DFT results

We ran CCSD(T)//PBE0-D3(BJ) on the gas-phase reaction SnMe3(NH2) → SnMe2(NH2) + Me and found that its bond dissociation energy at 298 K (as an enthalpy) is 283.6 kJ mol⁻¹.

When the gas-phase reaction CoCl(CO)4 → Co(CO)4 + Cl is calculated with r²SCAN-D4//PBE0-D3(BJ) (remark: a ground state's spin is unsure), the bond dissociation energy at 298 K (as an enthalpy) is 245.4 kJ mol⁻¹.

We ran CCSD(T)//PBE0-D3(BJ) on the gas-phase reaction SnH2I2 → SnHI2 + H and found that its bond dissociation energy at 298 K (as an enthalpy) is 290.5 kJ mol⁻¹.

When the gas-phase reaction SiCl4(CO) → SiCl4 + CO is calculated with ωB97M-V//PBE0-D3(BJ) (remark: not checked against measurements; a ligand is only loosely held), the bond dissociation energy at 298 K (as an enthalpy) is 1.6 kJ mol⁻¹, the ΔG_rxn at 298 K and 1 bar is -23 kJ mol⁻¹, the ΔG_rxn at 500 K and 1 bar is -44 kJ mol⁻¹ and the ΔG_rxn at 700 K and 1 bar is -65 kJ mol⁻¹.

We ran r²SCAN-D4//PBE0-D3(BJ) on the gas-phase reaction Li(OiPr) → Li + OiPr (remark: not checked against measurements) and found that its bond dissociation energy at 298 K (as an enthalpy) is 356.4 kJ mol⁻¹.

When the gas-phase reaction TiMe → Ti + Me is calculated with ωB97M(2)//PBE0-D3(BJ) (remark: a ground state's spin is unsure), the bond dissociation energy at 298 K (as an enthalpy) is 205.0 kJ mol⁻¹.

When the gas-phase reaction Rh(MeCp)(cod) → Rh(cod) + MeCp (cod: 1,5-cyclooctadiene) is calculated with PBE0-D3(BJ) (remark: not checked against measurements), the bond dissociation energy at 298 K (as an enthalpy) is 374.2 kJ mol⁻¹ and the ΔS(298 K, 1 bar) for the reaction is 216 J/(mol K).

We ran PBE0-D3(BJ) on the gas-phase reaction MoCl5(CO) → MoCl5 + CO (remark: this method missed its lab check) and found that its bond dissociation energy at 298 K (as an enthalpy) is 36.0 kJ mol⁻¹ and its ΔS(298 K, 1 bar) for the reaction is 147 J/(mol K).